DFT results

YLa3O(111) surface [Pm-3m] by r2SCAN+rVV10 → WF 3.38 eV